Calculated properties

r2SCAN+rVV10 gives polar Pca2₁ HfO2 with anion-site C at 3.12% and charge-compensating O vacancies at 3.12% of the O sites (zero external stress, Hf32C2O60 periodic cell, one domain, index 1 for the long axis and 3 for the polar axis, pointing along P relative to fluorite) a clamped-ion term e33^(0) of 0.59 C m⁻², an ionic contribution to the piezoelectric coefficient e33 of -1.87 C m⁻² and a clamped-ion elastic modulus C33 of 447 GPa.
r2SCAN+rVV10 predicts that polar Pca2₁ HfO2 with cation-site Y and anion-site H fractions of 6.25% and 3.12% respectively (stress-free, one Hf30Y2O62H2 SQS, monodomain, 1 = long axis, 3 = polarization direction with fluorite as the nonpolar reference) has a clamped-ion term e33^(0) of 0.58 C m⁻², an ionic contribution to the piezoelectric coefficient e33 of -1.93 C m⁻² and a clamped-ion elastic modulus C33 of 441 GPa.
r2SCAN+rVV10 gives wurtzite GaN with Be on 4.17% of the cation sites and Si on 4.17% of the cation sites (stress-free, one quasi-random Ga44Be2Si2N48 cell, single domain) a clamped-ion term e33^(0) of -0.86 C m⁻², an ionic contribution to the piezoelectric coefficient e33 of 1.61 C m⁻² and a clamped-ion elastic modulus C33 of 476 GPa.
r2SCAN+rVV10 gives polar o-HfO2 with 6.25% of the cations replaced by La and 1.56% of the O sites left vacant as compensation ((111)-oriented film, ε = +3% (biaxial), one Hf30La2O63 special quasirandom structure, monodomain, x1 along the long cell axis, x3 along P referenced to fluorite) a clamped-ion term e33^(0) of 0.52 C m⁻², an ionic contribution to the piezoelectric coefficient e33 of -2.96 C m⁻² and a clamped-ion elastic modulus C33 of 415 GPa.